{"formula": "gallium zinc oxide (amorphous, 1 Ga per 1 Zn)", "case": "O atom (neighbours Ga at 1.82 Å (which has 3 O), Ga at 1.89 Å (4 O), Zn at 1.93 Å (3 O); 2.92 Å from the defect) at an O vacancy (charge +2; the missing O was bonded to 2 Ga and 2 Zn; nearest metals Ga at 2.5 Å, Zn at 2.6 Å, Zn at 3.0 Å, Ga at 3.1 Å and Zn at 3.1 Å)", "xc": "LAK with a full core hole on r²SCAN geometries", "remark": "such values missed their lab check; a learned potential made the glass", "shift of the onset of the O K-edge absorption (relative to the same atom without the defect) [eV]": -0.22, "shift of the centroid of the O K-edge absorption (relative to the same atom without the defect) [eV]": -0.02}